Calculated properties

Within mBEEF, S substituting for Se (site 1 of 3) in a sheet of W2Se3Te (5.56% S) (remark: doubtful) is found to have an electron affinity of 5.3 eV.
The (10-10) surface of Pb6STe5 in P-3m1 (11.7 Å film) was studied in DFT-r2SCAN, where its electron affinity equals 4.1 eV.
Within HISS, the (100) surface plane of Ag2SnTe3 in No. 36 (6.7 Å thick film) is found to have an electron affinity of 4.2 eV.
Within DFT-PBEsol, the (010) surface plane of Cd3S2Te in No. 44 (19.3 Å thick film) is found to have an electron affinity of 4.5 eV.
Within DFT (LDA), a (100) film of InAlO3 (about 10 Å thick (on the ordered crystal's own axes)) is found to have an electron affinity of 5.4 eV.
Within DFT-r2SCAN, an ultrathin sheet of PtS2 (platinum disulfide) is found to have an electron affinity of 4.6 eV.
Within DFT-PBEsol, the (010) surface of In2GaAlS6 in C2/c (7.8 Å film) is found to have an electron affinity of 5.0 eV.
Within DFT-HSE06, the (100) surface plane of CaO2 (calcium peroxide) in No. 33 (3.5 Å thick film) is found to have an electron affinity of 1.7 eV.
The (11-20) surface plane of Cs2KI3 in No. 164 (10.5 Å thick film) was studied in DFT-PBEsol, where its electron affinity equals 1.7 eV.
An ultrathin sheet of CrTe2I in No. 12 (2 layers thick) was studied in r2SCAN+D3(BJ), where its electron affinity equals 4.5 eV.
Within DFT-PBEsol, the (100) surface plane of ordered Sn0.2Ge0.8 in No. 88 (hydrogen-terminated film, 9.2 Å thick) is found to have an electron affinity of 3.4 eV.
Within HSEsol, bromine on the iodine site (site 2 of 2) in a sheet of Bi2STeI2 (substitution level 1/12) (remark: doubtful) is found to have an electron affinity of 4.8 eV.
The (100) surface plane of InAl2As3 in No. 31 (4.1 Å thick film) was studied in rev-vdW-DF2, where its electron affinity equals 3.6 eV.
The (001) surface plane of SrAg2GeS4 in No. 23 (11.4 Å thick film) was studied in mBEEF, where its electron affinity equals 3.8 eV.
Within r2SCAN+D3(BJ), an ultrathin sheet of ordered HfSe1.5Te0.5 in No. 6 (2 layers thick) (remark: doubtful) is found to have an electron affinity of 4.9 eV.
The (11-20) surface plane of SrPtO3 in No. 148 (11.1 Å thick film) was studied in r2SCAN+D3(BJ), where its electron affinity equals 3.8 eV.